{"compound": "clean (-111) surface of HfO2 in the monoclinic phase", "system": "band of the Hf-F stretch of F bonded to Hf and Mo (mixed with the Hf-F stretch of F bonded to two Hf; the 3rd highest in wavenumber of 3 such; one mode per cell) at the reacting site after the step MoF6 → MoF5* + F*, supercell cross-section 1.3 nm²", "method": "DFT-PBEsol", "remark": "such values missed their lab check in r2SCAN+rVV10; other bonds also changed, which the equation doesn't show; the product may have lower forms; less sure, as it couples to atoms that were held", "harmonic vibrational frequency [cm⁻¹]": 418}
{"compound": "cubic yttrium oxide", "system": "complex of Hf substituting for Y and Si substituting for Y (Hf_Y–Si_Y), charge 0, C1 symmetry, local vibrational mode: the 2nd highest of 3, mainly a stretch of O-Si", "method": "RPBE at r²SCAN's lattice", "remark": "its lab check passed, but had no case like this", "harmonic frequency [cm⁻¹]": 733}
{"compound": "alpha-cristobalite SiO2 (101) surface carrying 4.9 × 10¹⁴ single silanols/cm²", "system": "band of the Si-O stretch of OH bonded to Si (2 modes per cell) at the reacting site after the step O-HfCl3* + NH3 → O-HfCl2(NH2)* + HCl (earlier: HfCl4 binds at O-H and loses Cl as HCl), supercell cross-section 1.6 nm²", "method": "rev-vdW-DF2", "remark": "such values missed their lab check in r2SCAN+rVV10; the product may have lower forms", "intensity-weighted mean harmonic frequency [cm⁻¹]": 944}
{"compound": "4H-silicon carbide", "space_group": "P63mc", "system": "Be substituting for C (Be_C), 4H polytype, charge -1, C1 but nearly C3v symmetry, local vibrational mode: the only one, in a phonon gap", "method": "RPBE at r²SCAN's lattice", "remark": "its lab check passed, but had no case like this", "harmonic frequency [cm⁻¹]": 654}
{"compound": "amorphous InGaZnO4 with 6.9 OH per nm²", "system": "band of the O-H stretch of weakly hydrogen-bonded OH bonded to Ga (one mode per cell) at the reacting site before the step O-H* + O-AlMe2* → (O)2AlMe* + CH4 (earlier: AlMe3 monomer binds at O-H and loses Me as CH4), 1.2 nm² cell", "method": "DFT-PBEsol", "remark": "such values missed their lab check in r2SCAN+rVV10; one small patch, and a learned potential made the glass", "harmonic vibrational frequency [cm⁻¹]": 3602}
{"compound": "GaAs(110), clean surface", "system": "band of the antisymmetric N-C stretch of CH3 bonded to N (one mode per cell) at the reacting site after the step SiMe3(NMe2) → SiMe3* + NMe2*, supercell cross-section 1.4 nm²", "method": "r²SCAN+rVV10", "remark": "the product may have lower forms", "harmonic vibrational frequency [cm⁻¹]": 1194, "harmonic wavenumber with deuterium substituted for hydrogen [cm⁻¹]": 1189}
{"compound": "(2×1)-reconstructed Si(100) surface with each dimer capped by one NH2 and one H and all NH2 on the same side of the row", "system": "band of the Si-N stretch of NH2 bonded to Si (4 modes per cell) at the reacting site before the step N-H* + MoO2Cl2 → N-MoO2Cl* + HCl, supercell cross-section 1.2 nm²", "method": "rev-vdW-DF2", "intensity-weighted mean harmonic frequency [cm⁻¹]": 788}
{"compound": "hydroxylated hexagonal La2O3(0001), with 10.0 OH per nm²", "system": "band of the O-H stretch of weakly hydrogen-bonded OH bonded to Hf and two La (one mode per cell) at the reacting site before the step O-HfCl3* + H2O → O-HfCl2(OH)* + HCl (earlier: HfCl4 binds at O-H and loses Cl as HCl), 1.2 nm² cell", "method": "r²SCAN+rVV10", "remark": "such values missed their lab check in r2SCAN+rVV10; one of several forms of this termination", "harmonic vibrational frequency [cm⁻¹]": 3696, "harmonic wavenumber with deuterium substituted for hydrogen [cm⁻¹]": 2688}
{"compound": "hydrogen-terminated germanium (111) with one hydrogen atom on every surface atom", "system": "band of the Ge-H stretch of GeH bonded to three Ge (the higher in wavenumber of 2 such; 2 modes per cell) at the reacting site after the step Ge-H* + SiMe3(NMe2) → Ge-SiMe3* + HNMe2, supercell cross-section 1.2 nm²", "method": "r²SCAN+rVV10", "remark": "the product may have lower forms", "intensity-weighted mean harmonic frequency [cm⁻¹]": 2070, "Morse-corrected vibrational frequency [cm⁻¹]": 1990, "harmonic wavenumber with deuterium substituted for hydrogen [cm⁻¹]": 1473}
{"compound": "uncovered (110) face of molybdenum", "system": "band of the symmetric Mo-F stretch of F bonded to three Mo (3 modes per cell) at the reacting site after the step WF4* → WF3* + F* (earlier: WF6 dissociates at its bond to F, then the fragment gives F to the face), supercell cross-section 1.1 nm²", "method": "DFT-PBEsol", "remark": "such values missed their lab check in r2SCAN+rVV10; the product may have lower forms", "intensity-weighted mean harmonic frequency [cm⁻¹]": 419}
{"compound": "beta-gallium oxide", "space_group": "C2/m", "system": "complex of Si substituting for Ga and Zn substituting for Ga (Si_Ga–Zn_Ga), charge 0, at a 4-fold site of Ga, C1 symmetry, local vibrational mode: the 2nd highest of 4, mainly a stretch of O-Si", "method": "HSE06 at r²SCAN's lattice", "remark": "its lab check passed, but had no case like this", "harmonic frequency [cm⁻¹]": 883}
{"compound": "hydroxylated α-Al2O3(0001) with a bridging OH density of 15.3 nm⁻²", "system": "band of the bend of OH bonded to two Al (the highest in wavenumber of 3 such; one mode per cell) at the reacting site before the step O-SiMe3* + AlMe3 → O-AlMe2* + SiMe4 (earlier: SiMe3(NMe2) binds at O-H and loses NMe2 as HNMe2), supercell cross-section 1.4 nm²", "method": "DFT-PBEsol", "remark": "such values missed their lab check in r2SCAN+rVV10", "harmonic vibrational frequency [cm⁻¹]": 938}
{"compound": "bare Ru(0001)", "system": "band of the umbrella of CH3 bonded to N (2 modes per cell) at the reacting site before the step SiMe3* → SiMe2* + Me* (earlier: SiMe3(NMe2) dissociates at its bond to NMe2), 1.0 nm² cell", "method": "DFT-PBEsol", "remark": "such values missed their lab check in r2SCAN+rVV10", "intensity-weighted mean harmonic frequency [cm⁻¹]": 1388}
{"compound": "InP (indium phosphide)", "system": "complex of Cd substituting for In and Si substituting for In (Cd_In–Si_In), charge 0, Cs symmetry, local vibrational mode: the highest of 8 found about its light atoms, mainly a stretch of P-Si", "method": "DFT (r2SCAN)", "remark": "further local modes may be missing", "harmonic frequency [cm⁻¹]": 427, "harmonic mode frequency ω (64-site supercell, Brillouin zone sampled at one point) [cm⁻¹]": 430, "harmonic vibrational frequency with silicon-30 substituted for the defect's silicon-28 atom [cm⁻¹]": 419}
{"compound": "bare Rh(111)", "system": "band of the Mo-F stretch of F bonded to Mo (one mode per cell) at the reacting site after the step MoF6 → MoF5* + F*, 1.0 nm² cell", "method": "DFT-PBEsol", "remark": "such values missed their lab check in r2SCAN+rVV10; the product may have lower forms", "harmonic vibrational frequency [cm⁻¹]": 666}
{"compound": "BN (boron nitride)", "space_group": "F-43m", "system": "complex of C substituting for N and interstitial H (C_N–H_i), charge 0, Cs symmetry, local vibrational mode: the highest of 2, mainly a stretch of C-H", "method": "PBEsol at r²SCAN's lattice", "harmonic frequency [cm⁻¹]": 3010}
{"compound": "β-Si3N4(0001) with 6.0 NH2/nm² and 6.0 NH/nm²", "system": "loss peak (mostly the N-H stretch of weakly hydrogen-bonded NH bonded to two Si) in the infrared difference spectrum (after less before, reacting groups only, field normal to the surface, 20 cm-1 line width) of the step N-HfCl3* + N2H4 → N-HfCl2(NHNH2)* + HCl (earlier: HfCl4 binds at N-H and loses Cl as HCl), supercell cross-section 1.5 nm²", "method": "r²SCAN+rVV10", "remark": "such values missed their lab check in r2SCAN+rVV10; the product may have lower forms", "harmonic vibrational frequency [cm⁻¹]": 3371}
{"compound": "GaN (gallium nitride)", "system": "complex of B substituting for Ga and Ca substituting for Ga (B_Ga–Ca_Ga), charge 0, Cs symmetry, local vibrational mode: the 2nd highest of 9", "method": "RPBE at r²SCAN's lattice", "harmonic frequency [cm⁻¹]": 936}
{"compound": "hydroxylated MgO(111), with 13.1 bridging OH per nm²", "system": "band of the Hf-O stretch of O bonded to Hf and three Mg (mixed with the Mg-O stretch of O bonded to Hf and three Mg; one mode per cell) at the reacting site after the step O-H* + Hf(NMe2)4 → O-Hf(NMe2)3* + HNMe2, 0.9 nm² cell", "method": "r²SCAN+rVV10", "remark": "such values missed their lab check in r2SCAN+rVV10; the product may have lower forms", "harmonic vibrational frequency [cm⁻¹]": 675, "harmonic wavenumber with deuterium substituted for hydrogen [cm⁻¹]": 674}
{"compound": "uncovered (110) face of copper", "system": "gain peak (mostly the rock of CH3 bonded to N) in the infrared difference spectrum (after less before, reacting groups only, field normal to the surface, 20 cm-1 line width) of the step SiMe3(NMe2) → SiMe3* + NMe2*, supercell cross-section 1.1 nm²", "method": "r²SCAN+rVV10", "remark": "such values missed their lab check in r2SCAN+rVV10; the product may have lower forms", "harmonic vibrational frequency [cm⁻¹]": 1225}
{"compound": "CdTe (cadmium telluride)", "system": "complex of P substituting for Te and P substituting for Te (P_Te–P_Te), charge +2, C1 symmetry, local vibrational mode: the 7th highest of 7 found about its light atoms", "method": "DFT (r2SCAN)", "remark": "may lie within the host's longitudinal optical band", "harmonic frequency [cm⁻¹]": 164}
{"compound": "α-quartz germanium dioxide", "system": "Si substituting for Ge (Si_Ge), charge 0, C2 symmetry, local vibrational mode: the 3rd highest of 10", "method": "RPBE at r²SCAN's lattice", "remark": "its lab check passed, but had no case like this; may lie within the host's longitudinal optical band", "harmonic frequency [cm⁻¹]": 970}
{"compound": "zinc-blende GaSb", "space_group": "F-43m", "system": "Si on Sb's site next to interstitial H, charge 0, C3v symmetry, local vibrational mode: the 4th highest of 4", "method": "DFT (r2SCAN)", "harmonic frequency [cm⁻¹]": 301, "harmonic vibrational frequency with silicon-30 substituted for the defect's silicon-28 atom [cm⁻¹]": 293}
{"compound": "wurtzite AlN", "space_group": "P63mc", "system": "Zr on Al's site next to interstitial N, charge 0, Cs symmetry, local vibrational mode: the only one", "method": "DFT (r2SCAN)", "harmonic frequency [cm⁻¹]": 1124, "harmonic wavenumber after ¹⁴N → ¹⁵N isotopic substitution at the defect N atom [cm⁻¹]": 1108, "harmonic frequency with ¹⁵N substituted for ¹⁴N at an N site 1.48 Å from the defect N atom [cm⁻¹]": 1107}